{"compound": "Al3As2Bi", "space_group": "I-4m2", "method": "PET-OMAD-S (machine-learned potential)", "mean atomic volume [Å³/atom]": 26}